First-principles data

## bare W(100), one impact of a neutral 25 eV He atom, incident along the normal, on a line that passes 1.63 Å from W at the top and 1.06 Å from W 1.5 Å below the top, slab at 0 K, at the moment of the greatest force on the projectile
RPBE on r²SCAN geometries results
remark: not checked against measurements; one trajectory, not a mean
potential energy V (zero for the slab at rest with the projectile far away): 22.83 eV

## Cl-covered GaN(0001), θ = 0.75 per top Ga atom, one impact of a neutral 15 eV Ar atom, incident along the normal, aimed at a point 0.1 Å from the highest Ga atom, on a line that passes 1.78 Å from Cl 1.8 Å above the top and 1.85 Å from Cl 1.8 Å above the top, slab at 0 K, at the moment of the greatest force on the projectile
r2SCAN results
remark: not checked against measurements; one trajectory, not a mean
potential energy V (zero for the slab at rest with the projectile far away): 5.72 eV

## α-quartz SiO2(0001) with 9.7 geminal silanols per nm², after 9.7 exchanges per nm² of OH for F, one impact of a neutral 50 eV Ar atom, incident along the normal, on a line that passes 1.19 Å from F 1.3 Å above the top and 1.39 Å from Si at the top, slab at 0 K, at the moment of the greatest force on the projectile
r2SCAN results
remark: not checked against measurements; one trajectory, not a mean
potential energy V (zero for the slab at rest with the projectile far away): 23.64 eV

## F-modified Si(100) (13.5 F nm⁻² added to the bare p(2×2) buckled-dimer reconstruction), one impact of a neutral 25 eV Ne atom, incident along the normal, on a line that passes 0.72 Å from F 1.0 Å above the top and 1.81 Å from Si 0.2 Å below the top, slab at 0 K, at the moment of the greatest force on the projectile
r²SCAN+rVV10 on r²SCAN geometries results
remark: not checked against measurements; one trajectory, not a mean
potential energy V (zero for the slab at rest with the projectile far away): 9.40 eV